DFT results

crystal	case	method	remark	result
isolated nickel adatom supported on monolayer hexagonal BN	-	r2SCAN+rVV10	-	nearest-neighbor N distance at the lowest-energy site 1.86 angstrom; height above the topmost atom of the clean surface at the most stable adsorption site 1.87 angstrom; Bader charge at the preferred adsorption site 0.15 e; absolute Hirshfeld spin moment of the adatom at its most stable site 0.08 Bohr magnetons
short-circuited Cr(001)/wurtzite AlN(0001)/Cr(001) capacitor	8 cation planes thick, bcc Cr strained to fit the film, abrupt single-domain model, at the interface that the polarization points toward	r2SCAN+rVV10	not checked against measurements	interlayer spacing between the last cation layer of the film and the first electrode layer 2.17 angstrom; interface-plane rumpling on the electrode side 0.24 angstrom; σ_Bader (electrode half next to the interface) -2.06 e/nm²; average net Bader charge of the outermost N in the film -2.39 e; largest outward offset of the film's N from its terminal cation layer -0.56 angstrom
Ru(dmpd) adsorbed on Ru(10-15) precovered with 13.3 O per nm²	1.35 nm² cell, dmpd: 2,4-dimethylpentadienyl	rev-vdW-DF2	the search may have missed a lower arrangement of the layer	q_ads (Bader) 1.19 e; work function change upon adsorption, ΔΦ -1.64 eV; highest harmonic wavenumber of the adsorbate 3128 cm⁻¹
(101) face of α-cristobalite (SiO2) bearing 4.9 single silanols (≡Si–OH) per square nanometre	reaction O-Si(NMe2)3* + NH3 → O-Si(NH2)(NMe2)2* + HNMe2 (co-reactant's ligand exchange; following O-H* + Si(NMe2)4 → O-Si(NMe2)3* + HNMe2; the grafted Si is bonded to one O of the surface), simulation cell of area 1.63 nm²	r2SCAN+rVV10	this method missed its lab check on barriers; a higher saddle may lie on the way	E_act (adsorbed reactants → TS) 1.41 eV; TS energy relative to isolated reactants 0.72 eV; transition-state energy relative to the adsorbed products 1.33 eV
pristine Al(111)	C atom (bonded to 3 H and C; one of 2 alike) of intact adsorbed iPrOH, surface concentration Γ = 0.91 nm⁻²	r2SCAN ΔSCF on r2SCAN+rVV10 geometries	its lab check passed, but had no case like this; the hole is probably overscreened in this small cell; a charge-transfer final state, so the main line may lie higher	C 1s core-level binding energy (CLBE, Fermi-level reference, aligned to one measured peak) 286.27 eV
non-crystalline In–Ga–Zn oxide with [In]:[Ga]:[Zn] = 3:2:1	O atom (bonded to 3 In and 1 Zn at 2.01 to 2.29 Å), defect-free, melt-quenched sample 6	LAK on r2SCAN geometries	such values missed their lab check; a learned potential made the glass	oxygen-17 quadrupolar coupling C_Q 1.34 MHz
ZnO	substitutional Ag on the Zn site adjacent to a Zn vacancy, total magnetic moment 2 μB for q = +1 and 1 μB for q = 0	HSE	the spin is unsure; such values missed their lab check	effective phonon energy ħΩ in charge state +1, along the +1/0 configuration coordinate 20 meV; reorganization energy in charge state 0, from the optimized geometry of charge state +1 0.79 eV; HR factor, q = 0, starting at the q = +1 geometry 27; effective phonon energy ħΩ in charge state 0, along the +1/0 configuration coordinate 24 meV
amorphous In-Zn oxide (In:Zn = 1:3)	O atom (bonded to 4 Zn at 1.94 to 2.04 Å), defect-free, quenched sample 7	r2SCAN with semicore states	such values missed their lab check; a learned potential made the glass	oxygen-17 quadrupolar coupling C_Q -1.62 MHz
P-3m1 hexagonal La2O3 (0001) film, free-standing, 4 cation layers	planes indexed in a 3.9 × 3.9 × 6.1 Å lattice, (2×2) surface mesh, loading of 1 H2O/53 Å² on each face	r2SCAN+rVV10	the same calculation in HSE06 missed its lab check; it may have no barrier to the lower form; sensitive to the arrangement of H; only metastable; the k-mesh can miss a band edge	ionization energy (IE) from the bulk VBM to the mean vacuum level of the two faces 5.07 eV
non-crystalline In–Ga–Zn oxide with [In]:[Ga]:[Zn] = 2:1:2	In atom (bonded to 5 O at 2.07 to 2.26 Å), defect-free, melt-quenched sample 7	LAK on r2SCAN geometries	such values missed their lab check, which had only other elements; a learned potential made the glass	C_Q(¹¹⁵In) 380 MHz
W at the Σ7 (321)[-111] symmetric tilt grain boundary in fcc Rh	substituting for Rh, 1.23 solute atoms per nm²	PBEsol + Landauer transport	the same calculation in r2SCAN missed its lab check on pure metals' clean boundaries; the solute hardly binds there; the solute's site lies off the boundary plane; may not be converged	excess specific resistance relative to the clean boundary 0.051 fΩ m²; AR 0.558 fΩ m²; electron reflection coefficient R (mean) 56.2 %; area-normalized Landauer conductance 1.007 ×10¹⁵ S/m²
SiCl4* → SiCl3* + Cl* on Si-terminated NiSi2(111) with 15.6 Si/nm² preadsorbed	A = 1.15 nm²	r2SCAN+rVV10//rev-vdW-DF2	the same calculation in rev-vdW-DF2 missed its lab check on clean surfaces' barriers	activation barrier relative to the adsorbed reactant 0.67 eV; energy of the activated complex relative to the reactant in the gas phase 0.30 eV; difference in gas-referenced transition-state energy between the covered and clean surfaces (covered − clean) -0.07 eV